- orthorhombic Ru1 Si1 V2 in Ama2, orthorhombic: r²SCAN occupation n_3d per V atom 4.0, barycentre of the filled part of the V 3d band referenced to the Fermi energy -2.28 eV, occupation n_4d per Ru atom 7.4, barycentre of the filled part of the Ru 4d band referenced to the Fermi energy -3.63 eV, occupation n_3p per Si atom 3.0, barycentre of the filled part of the Si 3p band referenced to the Fermi energy -4.42 eV
- triclinic Eu2 Mo1 O6 V1 in P-1, triclinic: r2SCAN+U occupation n_4d per Mo atom 3.8, barycentre of the filled part of the Mo 4d band referenced to the Fermi energy -4.59 eV, occupation n_2p per O atom 4.9, barycentre of the filled part of the O 2p band referenced to the Fermi energy -4.56 eV